Calculated properties

Compound & Symmetry & Method & Long-wavelength refractive index & High-frequency dielectric constant ε$_{∞}$ & Index of refraction at 589 nm & Birefringence in the long-wavelength limit & Birefringence value (Δn) at λ = 589 nm & Reciprocal dispersive power \\
\hline
NaCa$_{2}$ScCl$_{8}$ & P2/m & r2SCAN+rVV10 shifted to the HSE06 gap & 1.71 & 2.92 & 1.74 & 0.031 & 0.034 & 37 \\
F$_8$Na$_2$U & I4/mmm, tetragonal & r2SCAN shifted to the HSE06 gap & 1.60 & 2.57 & 1.64 & 0.018 & 0.020 & 25 \\